DFT results

O⁻ + HOSFO⁺ ion-pair channel of gas-phase FSO3H under electron impact, parent molecule: fluorosulfonic acid by CCSD(T)//ωB97X-D3(BJ) (remark: not checked against measurements) → thermochemical reaction threshold ΔE(0 K) 14.20 eV
anatase TiO2 with 2 In for Ti and 2 Cl for O in 8 formula units, lowest arrangement found, stress-free, space group Cm, the ideal anatase cell's axes a ≤ b, single domain at 0 K and fixed strain by LDA (remark: the same calculation in r2SCAN+rVV10 missed its lab check; the anatase cell is probably only metastable) → lowest principal value of the static dielectric constant κ 12.3, second-largest principal static dielectric constant 17.7, largest principal static dielectric constant 20.3
(100)-oriented Si0.5Ge0.5 in the 2×1 dimer reconstruction with one chemisorbed H at every dimer atom, C atom (in C3H9Si; bonded to 3 H and Si; one of 3 alike) of the adsorbed product of the step Si-H* + SiMe3(NMe2) → Si-SiMe3* + HNMe2, areal coverage of 0.82 per square nanometer by PBEsol ΔSCF on r2SCAN+rVV10 geometries (remark: not checked against measurements; one random arrangement of the alloy; the product may have lower forms) → C 1s core-level shift relative to C bonded to 3 H and one Si in gas-phase SiMe3(NMe2) -1.01 eV
an interstitial O2 molecule in amorphous In-Ga-Zn oxide (In:Ga:Zn = 2:1:1), mean over sites beside voids by r²SCAN (remark: a learned potential made the glass; not checked against measurements, and a related check on crystals missed) → effective correlation energy U_eff 0.04 eV